- Ba4AlNbO8 in Cmmm: r2SCAN theoretical volume deformation potential of the minimum direct band gap 0.07 eV, B 110 GPa
- monoclinic ordered SnTe0.25Se0.75 in Pm, monoclinic: r²SCAN+rVV10 theoretical volume deformation potential of the minimum direct band gap 1.87 eV, B 27.7 GPa
- triclinic Mn5Ti(PO4)6 in P1, triclinic: r²SCAN+U theoretical volume deformation potential of the minimum direct band gap -0.05 eV, logarithmic volume derivative of the magnetic moment 0.19, B 128 GPa
- KNaNbOF5 in Pna21: r2SCAN theoretical volume deformation potential of the minimum direct band gap 0.07 eV, B 29.7 GPa